First-principles data

According to BLYP, neutral v_Sn in SnPtO4 (P2/m) (supercell of 24 atoms) has a computed gap between the highest occupied and lowest unoccupied levels of 0.000 eV.
At the r²SCAN level, Se_P in ordered InP0.4As0.2Sb0.4 (Cm) (on 1 of 6 sublattice sites) shows a computed gap between the highest occupied and lowest unoccupied levels of 0.000 eV.
According to r²SCAN+D3(BJ), neutral Hf_Zr (next to 6 Se) in ordered Hf0.5Zr0.5Se1.5Te0.5 (C2/m) (supercell of 36 atoms) has a computed gap between the highest occupied and lowest unoccupied levels of 0.121 eV.
At the HSE level, Au_Mg in MgHgZn4Te6 (P3m1) (on 1 of 4 sublattice sites) shows a computed gap between the highest occupied and lowest unoccupied levels of 0.000 eV.
According to HSE, Ga substituting for Zn in La2Zn2AsSbO2 (P4mm) (12.5% Ga) has a computed gap between the highest occupied and lowest unoccupied levels of 0.000 eV.
At the DFT-LDA level, neutral v_Sb (site 3 of 3) in In6P2AsSb3 (Pm) (supercell of 24 atoms) shows a computed gap between the highest occupied and lowest unoccupied levels of 0.000 eV.
According to r²SCAN, Ta2Nb5MoAsP7 (Cm) (pair arrangement: intermediate) has a computed gap between the highest occupied and lowest unoccupied levels of 0.000 eV.
According to r²SCAN, Fe_Ni in MgCeNi4 (F-43m) (on 1 of 32 sublattice sites) (remark: doubtful: the moment doesn't fit the electron count, so bands are partly filled on this k-mesh) has a computed gap between the highest occupied and lowest unoccupied levels of 0.000 eV.
According to r²SCAN+D3(BJ), a neutral P-on-In antisite in InAl3PAs3 (Pmm2) (32-atom cell) (remark: doubtful: the k-points may have missed a band edge, or a crossing of bands) has a computed gap between the highest occupied and lowest unoccupied levels of 0.326 eV.
According to LDA+U, cubic perovskite RbUO3 has a computed gap between the highest occupied and lowest unoccupied levels of 2.861 eV.
At the rVV10 level, Sn_Bi in BiSb5Te9 (P3m1) (on 1 of 4 sublattice sites) shows a computed gap between the highest occupied and lowest unoccupied levels of 0.000 eV.
According to GGA-PBEsol, Ti substituting for Al (site 2 of 2) in In3AlAs4 (Cm) (1 in 6) (remark: doubtful: the moment doesn't fit the electron count, so bands are partly filled on this k-mesh) has a computed gap between the highest occupied and lowest unoccupied levels of 0.000 eV.
According to HISS, a neutral Ba vacancy in Ba2CaCr2O6 (I4/mmm) (44-atom cell) has a computed gap between the highest occupied and lowest unoccupied levels of 0.841 eV, a net μ_spin per cell of 22 Bohr magnetons and a largest local magnetic moment (spin contribution) of 2.519 Bohr magnetons.
According to TASK, Co_Zn (site 2 of 3) in Zn2SiO4-V (on 1 of 8 sublattice sites) has a computed gap between the highest occupied and lowest unoccupied levels of 1.283 eV.
At the TM level, In_Al (next to 1 N) in Al6C3N2 (R-3m) (with 4.17% indium) shows a computed gap between the highest occupied and lowest unoccupied levels of 0.000 eV.
According to AM05, Hg_Cu in Cu2CdGeTe4 (I-42m) (on 1 of 8 sublattice sites) has a computed gap between the highest occupied and lowest unoccupied levels of 0.000 eV.
According to DFT-LDA, a vanadium atom occupying a Zn lattice site in 2H-ZnS (on 1 of 24 sublattice sites) has a computed gap between the highest occupied and lowest unoccupied levels of 0.000 eV.
According to revM06, Hf_Nb in LiNbO3 (Pm) (on 1 of 6 sublattice sites) has a computed gap between the highest occupied and lowest unoccupied levels of 4.375 eV, a net μ_spin per cell of 1 Bohr magnetons and a largest local magnetic moment (spin contribution) of 0.732 Bohr magnetons.
According to r²SCAN+rVV10, neutral F_i in Cs3TeO4F (P-43m) (supercell of 36 atoms) has a computed gap between the highest occupied and lowest unoccupied levels of 1.351 eV.
At the r²SCAN level, neutral v_Al (next to 1 As and 3 Sb) in In3Al3As2Sb4 (Cm) (supercell of 36 atoms) shows a computed gap between the highest occupied and lowest unoccupied levels of 0.000 eV.
At the HISS level, Si_N in La5NO2S4 (P-1) (on 1 of 4 sublattice sites) shows a computed gap between the highest occupied and lowest unoccupied levels of 1.070 eV, a net μ_spin per cell of 1 Bohr magnetons and a largest local magnetic moment (spin contribution) of 0.412 Bohr magnetons.
At the DFT-LDA level, Sb substituting for Cd in CdHg2ZnS4 (P3m1) (1 in 4) shows a computed gap between the highest occupied and lowest unoccupied levels of 0.000 eV.
At the HSE level, Pb_In in a sheet of InSbSe3 (with 25% lead) shows a computed gap between the highest occupied and lowest unoccupied levels of 0.000 eV.
According to HSE, a vanadium atom occupying a Cu lattice site in chalcopyrite CuGaTe2 (on 1 of 10 sublattice sites) has a computed gap between the highest occupied and lowest unoccupied levels of 0.603 eV, a net μ_spin per cell of 4 Bohr magnetons and a largest local magnetic moment (spin contribution) of 3.077 Bohr magnetons.